DFT results

formula, system, method, remark, result
a-Si3N4 surface bearing 4.3 NH2 groups and 4.3 NH groups per nm², "reaction N-H* + Ru(tmm)(CO)3 → N-Ru(CO)3(tmm·H)* (Ru(tmm)(CO)3 = tricarbonyl(trimethylenemethane)ruthenium) at a full inhibitor layer of butyltrihydroxysilane (bound by Si(nBu)(OH)3 + NH2* → SiC4H11O3* + NH3; 3.4 per nm²), less one molecule per cell,, 1.16 nm² cell, gas at 10 Pa", transition-state theory on rev-vdW-DF2//r2SCAN+rVV10, "not checked against measurements; its edge-sharing tetrahedra may be unusually reactive; one patch of a glass that a learned potential made; the product can fall back, so it assumes a further step that takes 1 s; the reference layer relaxed to a lower form; the slab has a lower form; with estimated vibrations", "log10 of the net rate per site in s⁻¹ at 150 °C, ignoring competing reactions -24.2; log10 of the net rate per site in s⁻¹ at 250 °C, ignoring competing reactions -22.2; log10 of the net rate per site in s⁻¹ at 350 °C, ignoring competing reactions -20.8"
SiBrCl3 on the Si/Ti-terminated C54 TiSi2(131) surface (a < b < c setting), -, optB88-vdW//rev-vdW-DF2, the same calculation in rev-vdW-DF2 missed its lab check, adsorption energy (negative values indicate binding) -1.03 eV; ΔE_f [HCl(g)/SiH4(g)/HBr(g)/H2(g) reference] -4.23 eV
amorphous InGaZnO4 of low density (5.24 g/cm³), "O atom (neighbours Zn at 1.88 Å (which has 3 O), Zn at 1.89 Å (4 O), Zn at 2.08 Å (4 O), In at 2.17 Å (5 O)), defect-free, quenched sample 1, 1 eV broadening, energy scale calibrated to ZnO's measured peak", LAK with a full core hole on r2SCAN geometries, such values missed their lab check; a learned potential made the glass, "E_onset (O K-edge, σ = 0.25 Mb) 532.26 eV; E_centroid (O K-edge XAS, 528–548 eV) 538.49 eV; energy of the 1st of 2 peaks in the oxygen K-edge X-ray absorption spectrum 534.0 eV; O K-edge absorption peak energy (2nd of 2 peaks) 535.9 eV"
bare α-Al2O3(0001), "ligand transfer O* + NbCl5 → O-NbCl4* + Cl*, which hands Cl to a top Al atom (originally bonded to 3 O), 1.37 nm² cell", r2SCAN+rVV10, not checked against measurements; a higher saddle may lie on the way, "ΔE‡ relative to the adsorbed state 0.09 eV; transition-state energy relative to the separated reactants -2.92 eV; activation barrier in the reverse direction 0.59 eV; E_a,overall (largest rise from any state to a later one) 0.09 eV"